## gallium(III) nitride, B_Ga–B_Ga pair, in its lowest form at each charge
HSE06 results
remark: the pair may not be bound; its two charges lie on unlike sites or axes; not checked against measurements
transition level above the valence band top at a hydrostatic volume change of -1.5% (+1/0): 0.802 eV
transition level above the valence band top at a hydrostatic volume change of +1.5% (+1/0): 1.074 eV
transition level above the valence band top at -2% biaxial strain in the (001) plane (+1/0): 0.473 eV
transition level above the valence band top at +2% biaxial strain in the (001) plane (+1/0): 1.264 eV
transition level above the valence band top at -1% strain under uniaxial stress along [100] in the most favourable orientation (+1/0): 0.894 eV
transition level above the valence band top at +1% strain under uniaxial stress along [100] in the most favourable orientation (+1/0): 1.048 eV

## monoclinic hafnium dioxide (#14), Mg_Hf–C_O pair, in its lowest form at each charge
HSE06 results
remark: the supercell may bias an open shell's anisotropy; not checked against measurements
transition level above the valence band top at a hydrostatic volume change of -1.5% (+2/+1): 3.420 eV
transition level above the valence band top at -2% biaxial strain in the (001) plane (+2/+1): 3.421 eV
transition level above the valence band top at -1% strain under uniaxial stress along [100] (+2/+1): 3.513 eV
transition level above the valence band top at +1% strain under uniaxial stress along [100] (+2/+1): 3.414 eV

## argutite (germanium oxide), Co_Ge center, in its lowest form at each charge
HSE06 results
remark: the supercell may bias an open shell's anisotropy; not checked against measurements
transition level above the valence band top at a hydrostatic volume change of -1.5% (0/-1): 1.201 eV
transition level above the valence band top at a hydrostatic volume change of +1.5% (0/-1): 1.107 eV
transition level above the valence band top at -2% biaxial strain in the (001) plane (0/-1): 1.270 eV
transition level above the valence band top at +2% biaxial strain in the (001) plane (0/-1): 1.058 eV
transition level above the valence band top at -1% strain under uniaxial stress along [100] (0/-1): 1.176 eV
transition level above the valence band top at +1% strain under uniaxial stress along [100] (0/-1): 1.146 eV

## BN (F-43m), Si on B's site, in its lowest form at each charge
HSE06 results
remark: a charge isn't stable at this strain; not checked against measurements
transition level above the valence band top at a hydrostatic volume change of -1.5% (+1/-1): 5.840 eV
transition level above the valence band top at -2% biaxial strain in the (001) plane in the most favourable orientation (+1/-1): 5.800 eV
transition level above the valence band top at +2% biaxial strain in the (001) plane in the most favourable orientation (+1/-1): 5.442 eV

## alpha-Al2O3 (R-3c), interstitial H next to interstitial H, in its lowest form at each charge
HSE06 results
remark: not checked against measurements
transition level above the valence band top at a hydrostatic volume change of -1.5% (+2/0): 4.072 eV
transition level above the valence band top at a hydrostatic volume change of +1.5% (+2/0): 4.158 eV
transition level above the valence band top at -2% biaxial strain in the (001) plane (+2/0): 4.075 eV
transition level above the valence band top at +2% biaxial strain in the (001) plane (+2/0): 3.943 eV
transition level above the valence band top at -1% strain under uniaxial stress along [100] in the most favourable orientation (+2/0): 4.107 eV
transition level above the valence band top at +1% strain under uniaxial stress along [100] in the most favourable orientation (+2/0): 4.089 eV

## MgO (Fm-3m), Fe on Mg's site, in its lowest form at each charge
HSE06 results
remark: the supercell may bias an open shell's anisotropy; not checked against measurements
transition level above the valence band top at a hydrostatic volume change of -1.5% (+1/0): 3.012 eV
transition level above the valence band top at a hydrostatic volume change of +1.5% (+1/0): 2.968 eV
transition level above the valence band top at -2% biaxial strain in the (001) plane in the most favourable orientation (+1/0): 2.961 eV
transition level above the valence band top at +2% biaxial strain in the (001) plane in the most favourable orientation (+1/0): 2.878 eV
transition level above the valence band top at -1% strain under uniaxial stress along [110] in the most favourable orientation (+1/0): 2.960 eV
transition level above the valence band top at +1% strain under uniaxial stress along [110] in the most favourable orientation (+1/0): 2.923 eV

## 4H-SiC (P63mc), F on C's site next to P on C's site, in its lowest form at each charge
HSE06 results
remark: not checked against measurements
transition level above the valence band top at a hydrostatic volume change of -1.5% (+1/0): 2.588 eV
transition level above the valence band top at a hydrostatic volume change of +1.5% (+1/0): 2.574 eV
transition level above the valence band top at -2% biaxial strain in the (001) plane (+1/0): 2.414 eV
transition level above the valence band top at +2% biaxial strain in the (001) plane (+1/0): 2.600 eV
transition level above the valence band top at -1% strain under uniaxial stress along [100] in the most favourable orientation (+1/0): 2.534 eV
transition level above the valence band top at +1% strain under uniaxial stress along [100] in the most favourable orientation (+1/0): 2.536 eV

## monoclinic gallia, Mn_Ga center, in its lowest form at each charge
HSE06 results
remark: the supercell may bias an open shell's anisotropy; not checked against measurements
transition level above the valence band top at a hydrostatic volume change of -1.5% (0/-1): 3.472 eV
transition level above the valence band top at a hydrostatic volume change of +1.5% (0/-1): 3.268 eV
transition level above the valence band top at -2% biaxial strain in the (001) plane (0/-1): 3.570 eV
transition level above the valence band top at +2% biaxial strain in the (001) plane (0/-1): 3.049 eV
transition level above the valence band top at -1% strain under uniaxial stress along [100] (0/-1): 3.418 eV
transition level above the valence band top at +1% strain under uniaxial stress along [100] (0/-1): 3.323 eV

## hafnium orthosilicate (#141), Va_O–Va_O pair, in its lowest form at each charge
HSE06 results
remark: its two charges lie on unlike sites or axes; not checked against measurements
transition level above the valence band top at a hydrostatic volume change of -1.5% (+4/+2): 3.287 eV
transition level above the valence band top at a hydrostatic volume change of +1.5% (+4/+2): 3.405 eV
transition level above the valence band top at +2% biaxial strain in the (001) plane (+4/+2): 3.397 eV
transition level above the valence band top at -1% strain under uniaxial stress along [100] in the most favourable orientation (+4/+2): 3.300 eV
transition level above the valence band top at +1% strain under uniaxial stress along [100] in the most favourable orientation (+4/+2): 3.330 eV

## wurtzite AlN (P63mc), vacancy of Al next to a vacancy of N, in its lowest form at each charge
HSE06 results
remark: not checked against measurements
transition level above the valence band top at a hydrostatic volume change of -1.5% (-1/-2): 2.438 eV
transition level above the valence band top at a hydrostatic volume change of +1.5% (-1/-2): 2.550 eV
transition level above the valence band top at -2% biaxial strain in the (001) plane (-1/-2): 2.605 eV
transition level above the valence band top at +2% biaxial strain in the (001) plane (-1/-2): 2.390 eV
transition level above the valence band top at -1% strain under uniaxial stress along [100] in the most favourable orientation (-1/-2): 2.501 eV
transition level above the valence band top at +1% strain under uniaxial stress along [100] in the most favourable orientation (-1/-2): 2.464 eV

## rutile stannic oxide, Va_O–F_O pair, in its lowest form at each charge
HSE06 results
remark: the pair may not be bound; its two charges lie on unlike sites or axes; not checked against measurements
transition level above the valence band top at a hydrostatic volume change of -1.5% (+3/+1): 1.966 eV
transition level above the valence band top at a hydrostatic volume change of +1.5% (+3/+1): 1.958 eV
transition level above the valence band top at -2% biaxial strain in the (001) plane (+3/+1): 2.119 eV
transition level above the valence band top at +2% biaxial strain in the (001) plane (+3/+1): 1.811 eV
transition level above the valence band top at -1% strain under uniaxial stress along [100] in the most favourable orientation (+3/+1): 1.983 eV
transition level above the valence band top at +1% strain under uniaxial stress along [100] in the most favourable orientation (+3/+1): 1.949 eV

## bromellite (beryllia), H_i–Va_Be pair, in its lowest form at each charge
HSE06 results
remark: not checked against measurements
transition level above the valence band top at a hydrostatic volume change of -1.5% (+1/0): 0.863 eV
transition level above the valence band top at a hydrostatic volume change of +1.5% (+1/0): 0.901 eV
transition level above the valence band top at -2% biaxial strain in the (001) plane (+1/0): 0.886 eV
transition level above the valence band top at +2% biaxial strain in the (001) plane (+1/0): 0.788 eV
transition level above the valence band top at -1% strain under uniaxial stress along [100] in the most favourable orientation (+1/0): 0.891 eV
transition level above the valence band top at +1% strain under uniaxial stress along [100] in the most favourable orientation (+1/0): 0.858 eV

## diamond (carbon), Va_C–N_C pair, in its lowest form at each charge
HSE06 results
transition level above the valence band top at a hydrostatic volume change of -1.5% (0/-1): 2.601 eV
transition level above the valence band top at a hydrostatic volume change of +1.5% (0/-1): 2.616 eV
transition level above the valence band top at -2% biaxial strain in the (001) plane in the most favourable orientation (0/-1): 2.547 eV
transition level above the valence band top at +2% biaxial strain in the (001) plane in the most favourable orientation (0/-1): 2.455 eV
transition level above the valence band top at -1% strain under uniaxial stress along [110] in the most favourable orientation (0/-1): 2.585 eV
transition level above the valence band top at +1% strain under uniaxial stress along [110] in the most favourable orientation (0/-1): 2.550 eV

## cubic calcium difluoride, H_i–O_F pair, in its lowest form at each charge
HSE06 results
remark: the supercell may bias an open shell's anisotropy; not checked against measurements
transition level above the valence band top at a hydrostatic volume change of -1.5% (+1/0): 1.957 eV
transition level above the valence band top at a hydrostatic volume change of +1.5% (+1/0): 2.013 eV
transition level above the valence band top at -2% biaxial strain in the (001) plane in the most favourable orientation (+1/0): 1.962 eV
transition level above the valence band top at +2% biaxial strain in the (001) plane in the most favourable orientation (+1/0): 1.993 eV
transition level above the valence band top at -1% strain under uniaxial stress along [110] in the most favourable orientation (+1/0): 1.992 eV
transition level above the valence band top at +1% strain under uniaxial stress along [110] in the most favourable orientation (+1/0): 2.004 eV

## beta-trisilicon tetranitride (#176), Pt_Si center, in its lowest form at each charge
HSE06 results
remark: the supercell may bias an open shell's anisotropy; not checked against measurements
transition level above the valence band top at a hydrostatic volume change of -1.5% (0/-1): 2.118 eV
transition level above the valence band top at a hydrostatic volume change of +1.5% (0/-1): 2.021 eV
transition level above the valence band top at -2% biaxial strain in the (001) plane (0/-1): 2.025 eV
transition level above the valence band top at +2% biaxial strain in the (001) plane (0/-1): 2.024 eV
transition level above the valence band top at -1% strain under uniaxial stress along [100] in the most favourable orientation (0/-1): 2.076 eV
transition level above the valence band top at +1% strain under uniaxial stress along [100] in the most favourable orientation (0/-1): 2.087 eV

## m-zirconium oxide, Va_Zr–Cl_O pair, in its lowest form at each charge
HSE06 results
remark: its two charges lie on unlike sites or axes; not checked against measurements
transition level above the valence band top at a hydrostatic volume change of -1.5% (-1/-3): 2.127 eV
transition level above the valence band top at a hydrostatic volume change of +1.5% (-1/-3): 2.004 eV
transition level above the valence band top at -2% biaxial strain in the (001) plane (-1/-3): 2.191 eV
transition level above the valence band top at +2% biaxial strain in the (001) plane (-1/-3): 1.953 eV
transition level above the valence band top at -1% strain under uniaxial stress along [100] (-1/-3): 2.119 eV
transition level above the valence band top at +1% strain under uniaxial stress along [100] (-1/-3): 2.001 eV